Task: estimate the r²SCAN result for Cu diffusion along the coincidence interface of Ru(0001) with Ti(0001) (16:13 interface supercell, azimuthal rotation 13.9°, misfit strain of 2.2% and 2.2% taken up by Ti) (remark: this method missed its lab check; an idealized interface; metastable, as the host can rebuild around the defect).
Answer: barrier to copper migration by an interstitial or interstitialcy mechanism along [2-1-10] 1.63 eV and barrier to copper migration by an interstitial or interstitialcy mechanism along [01-10] 1.63 eV